DFT results

AsOF in Cc by r2SCAN+rVV10 → K/G 1.91, longitudinal elastic wave velocity (v_l) 2.73 km s⁻¹, shear-wave speed c_s 1.52 km s⁻¹, average elastic wave velocity v_m 1.69 km s⁻¹, Θ_D 200 K, minimum lattice contribution to the thermal conductivity 0.51 W m⁻¹ K⁻¹
Sc₄Sb₃ in I4̄3d by r²SCAN (remark: metallic, and in good metals electrons carry most of the heat) → K/G 1.90, longitudinal elastic wave velocity (v_l) 4.86 km s⁻¹, shear-wave speed c_s 2.70 km s⁻¹, average elastic wave velocity v_m 3.01 km s⁻¹, Θ_D 312 K, minimum lattice contribution to the thermal conductivity 0.69 W m⁻¹ K⁻¹